{"compound": "R32 Ni3S2(10-11) on R-3m Bi4Te3(10-11), fit 2", "method": "r2SCAN+rVV10", "shortest distance across [Å]": 2.53, "interface dipole [eV]": 0.163}
{"compound": "cubic ScPt3(100)/tetragonal AgIn5Se8(001) interface", "method": "r2SCAN+rVV10", "shortest distance across [Å]": 2.48, "interface dipole [eV]": -0.877}
{"compound": "fcc Ag(111)/rhombohedral NiCl2(0001) interface", "method": "r2SCAN+rVV10", "shortest distance across [Å]": 3.05, "interface dipole [eV]": -0.691}
{"compound": "cubic LaPd3(110)/monoclinic Te2O5(001) interface", "method": "r2SCAN+rVV10", "shortest distance across [Å]": 2.11, "interface dipole [eV]": -3.23}
{"compound": "Fm-3m LaMg3(110) on I-42d AgInTe2(110)", "method": "r2SCAN+rVV10", "shortest distance across [Å]": 2.76, "interface dipole [eV]": -0.865}
{"compound": "monoclinic Ta2Se3(10-1)/orthorhombic BaPbO3(121) interface", "method": "r2SCAN+rVV10", "shortest distance across [Å]": 1.76, "interface dipole [eV]": -0.698}
{"compound": "Fm-3m Au(111) on P42/mnm SnO2(100), fit 3", "method": "r2SCAN+rVV10", "shortest distance across [Å]": 2.28, "interface dipole [eV]": -1.04}
{"compound": "cubic RuAl(110)/cubic MgAl2O4(110) interface", "method": "r2SCAN+rVV10", "shortest distance across [Å]": 1.86, "interface dipole [eV]": 0.827}
{"compound": "cubic Na2Se(110)/cubic Si(111) interface, coincidence cell 2", "method": "r2SCAN+rVV10", "shortest distance across [Å]": 2.42}
{"compound": "Cmcm SrSn(010) on R-3m Bi2Te3(0001)", "method": "r2SCAN+rVV10", "shortest distance across [Å]": 3.23, "interface dipole [eV]": -2.02}
{"compound": "fcc Al(111)/wurtzite-derived Zn2PN3(100) interface", "method": "r2SCAN+rVV10", "shortest distance across [Å]": 1.97, "interface dipole [eV]": 0.776}
{"compound": "tetragonal Zr3Te(110)/cubic AlAs(110) interface", "method": "r2SCAN+rVV10", "shortest distance across [Å]": 2.70, "interface dipole [eV]": -0.629}